Computed values

GGA-PBEsol run on K2PtCl6-type K2TiCl6, (111) surface plane, 22.5 Å thick finished: γ_surf = 0.06 J/m2
rVV10 run on PdNb2S2Se4 in C2/m finished: formation energy from the elements = -0.75 eV atom⁻¹
GAM run on Ra2FeTaO6 in Fm-3m, N(O), substitution level 1/24 (remark: not the ground state) finished: calculated largest Eg near the Fermi energy = 0.428 eV, calculated E_LUMO − E_HOMO = 0.428 eV
MS-B86bl run on WFe2Al in P4/mmm finished: D(E) averaged from about 0.2 eV below to about 0.2 eV above EF = 0.804 states/eV per atom, avg. Fermi velocity vF = 2.866 10⁵ m/s